HISS gives chlorine substituting for oxygen in amorphous gallium zinc oxide with Ga:Zn = 2:1 (at an O site originally bonded to Ga at 1.84 Å, Ga at 1.88 Å, Zn at 1.96 Å) (remark: a learned potential made the glass; not checked against measurements; one site in one model; includes a lasting rearrangement of the glass) a transition level below conduction band (+1/-1) of -0.03 eV. DFT (r2SCAN) gives a Zn atom (bonded to 4 O; 2.85 Å from the defect) at an O vacancy (charge 0; the missing O was bonded to 1 In, 1 Ga and 1 Zn; nearest metals In at 1.5 Å, Zn at 1.7 Å, Ga at 2.7 Å, Zn at 2.9 Å and Zn at 3.5 Å) in amorphous InGaZnO4 of low density (4.75 g/cm³) (remark: not checked against measurements; a learned potential made the glass; includes a lasting rearrangement of the glass; with the core hole its sign may differ) an initial-state Zn 1s binding-energy shift (relative to its element's mean in the defect-free film) of 0.09 eV and an initial-state Zn 1s binding-energy shift (relative to the same atom without the defect) of 0.05 eV. ωB97M-V//r2SCAN+rVV10 with a CCSD(T) cluster correction predicts that the etch step (*Si)3SiF + HCl(g) → (*Si)2SiClF + *SiH (HCl breaking the Si-Si back bond) on Si(111) whose top-layer Si atoms each carry one H (1.15 nm² cell) (remark: r2SCAN+rVV10 missed its lab check on barriers) has an activation barrier (from the adsorbed state) of 2.08 eV, a transition-state energy (relative to the separated reactants) of 1.87 eV and a reverse barrier of 2.01 eV. a collision-limit estimate on r2SCAN-D4//PBE0-D3(BJ) gives the gas-phase reaction TiCl3I → TiCl2I + Cl (remark: not checked against measurements) a log10 of an upper bound on the high-pressure rate constant in s⁻¹ (200 °C) of -27.3, a log10 of an upper bound on the high-pressure rate constant in s⁻¹ (300 °C) of -19.5 and a log10 of an upper bound on the high-pressure rate constant in s⁻¹ (400 °C) of -14.1. DFT (r2SCAN) predicts that polar orthorhombic (Pca21) ZrO2 with Ga on 6.25% of the cation sites and compensating vacancies on 1.56% of the O sites ((001) film at +1% biaxial strain, one quasi-random Zr30Ga2O63 cell, single domain, axis 1 the long one and 3 along the polarization as counted from fluorite) (remark: not checked against measurements) has an elastic constant C44 of 69 GPa, an elastic constant C55 of 44 GPa and an elastic constant C66 of 79 GPa. DFT (r2SCAN) predicts that interstitial Sn in β-Si3N4 (space group P63/m) (in the lowest form on its migration path) (remark: not checked against measurements) has a relaxation volume (charge +2, Fermi level at the valence band top) of 7.5 Å³ and a relaxation volume (charge +2, Fermi level at the conduction band bottom) of 12.1 Å³. DFT (PBEsol) predicts that P at the Σ5 (310)[001] symmetric tilt grain boundary in fcc Rh (one solute atom per 0.91 nm²) (remark: the same calculation in r2SCAN missed its lab check) has a segregation energy from a substitutional site in bulk Rh (negative if bound) (most stable site) of -1.77 eV. r2SCAN+rVV10 predicts that vacancy-compensated Al-doped Pca2₁ Hf0.5Zr0.5O2, Al on 6.25% of cation sites and vacancies on 1.56% of O sites (clamped to the polar phase's (001) plane at -2% biaxial strain, in its own lowest orientation, one quasi-random Hf15Zr15Al2O63 cell) (remark: not checked against measurements) has a calculated band gap (counting any defect levels) of 4.0 eV.